DFT results

PBEsol gives BaNi2P2O8 (R-3) a magnetic moment per atom of 0.31 μB per atom. HSE06 gives the (001) surface of MnAu2Sn6 (Immm) (7.1 Å film) a magnetic moment per atom of 0.37 μB per atom. PBEsol predicts that VNiPtSi3 (I212121) has a magnetic moment per atom of 0.10 μB per atom. r²SCAN gives MnCo4Pd(110) (P2/m) (6.6 Å film) a magnetic moment per atom of 2.01 μB per atom. r²SCAN gives Fe5Ga (C2/m) a magnetic moment per atom of 2.09 μB per atom. r²SCAN gives the (11-20) surface of MnFePdNi (P3m1) (3.8 Å film) a magnetic moment per atom of 2.10 μB per atom. r²SCAN gives the (100) surface of TaMnPt2 (I4/mmm) (5.8 Å film) a magnetic moment per atom of 0.88 μB per atom. HSE06 predicts that RbLiRhF6(11-20) (P312) (5.3 Å film) has a magnetic moment per atom of 0.11 μB per atom. PBEsol gives YMnFeGe2 (I-4m2) a magnetic moment per atom of 0.59 μB per atom. HSE12 gives RuNi2Pt2Pd (I-4m2) a magnetic moment per atom of 0.90 μB per atom. PBEsol predicts that Ni8CuAu (C2/m) (remark: doubtful: it relaxed to a cell whose proportions differ from the given one's by over 8%) has a magnetic moment per atom of 0.44 μB per atom. PBEsol gives TiNi6Ge6(10-11) (P6/mmm) (11.3 Å film) a magnetic moment per atom of 0.00 μB per atom. r²SCAN+SOC predicts that FrCrSe2 (R-3m) has a magnetic moment per atom of 0.75 μB per atom. r²SCAN predicts that the (11-20) surface of RaRhF6 (R-3m) (11.4 Å film) has a magnetic moment per atom of 0.12 μB per atom. rVV10 predicts that MnCoNiSe3 (P21/m) (remark: doubtful) has a magnetic moment per atom of 0.16 μB per atom. PBEsol gives Sc3Zr3MnBiSb (P-6) (remark: doubtful: it relaxed to a cell whose proportions differ from the given one's by over 8%) a magnetic moment per atom of 0.11 μB per atom. HSE06 gives the (001) face of Fe2P (diiron phosphide) (Pnma) (12.9 Å film) a magnetic moment per atom of 1.40 μB per atom. PBEsol predicts that the (001) surface of AmI2 (P21/c) (7.6 Å film) has a magnetic moment per atom of 2.33 μB per atom. rMS-RPBEl predicts that a (101) film of CrAl4 (about 12 Å thick ({215} on the underlying tetragonal axes), with Au for the outermost Al) has a magnetic moment per atom of 0.41 μB per atom. r²SCAN predicts that CoNi2(0001) (P-3m1) (6.0 Å film) has a magnetic moment per atom of 1.09 μB per atom. PBEsol gives a (001)-oriented film of ScHfNi (about 8 Å thick (on the ordered crystal's own axes), with Ti for the outermost Sc) a magnetic moment per atom of 0.20 μB per atom. r²SCAN gives PtPd2Ni4 (R3m) a magnetic moment per atom of 0.61 μB per atom. PBEsol+SOC predicts that MnFe4 (I4/mmm) has a magnetic moment per atom of 1.87 μB per atom. AM05 gives BaVS3 (Cmc21) a magnetic moment per atom of 0.10 μB per atom.